1. hexagonal La2O3 (P-3m1), complex formed by a substitutional aluminum impurity at the lanthanum site and a substitutional nitrogen impurity at the oxygen site, charge +2, spin 1/2, on the O site with 4 La at a mean 2.39 Å, about C1 symmetry, nucleus: La with 7 O at 2.39 to 2.75 Å, 5.42 Å from the atom with the most spin: DD-PBE0 on HSE06 geometries (remark: the isotropic part lacks core polarization) isotropic part of the ¹³⁹La hyperfine tensor 5.36 MHz, axial component T of the ¹³⁹La A-tensor (A∥ = a_iso + 2T) 1.27 MHz